Calculated properties

According to r2SCAN+rVV10, Y2Pt2O7 (Fd-3m) has an E_f of -2.30 eV atom⁻¹.